Calculated properties

Within r2SCAN, the •Si≡O3 defect near the interface of SiO2 on Si-strained Si0.5Ge0.5(001) (3.6 Å into the amorphous SiO2 from interface 2, total charge 0, reaction: Si-H + NH3 → Si-NH2 + H2) (remark: one path at one site in one model; not checked against measurements) is found to have a relative energy of the transition structure (zero: neutral passivated defect alone + gaseous NH3) of 1.38 eV.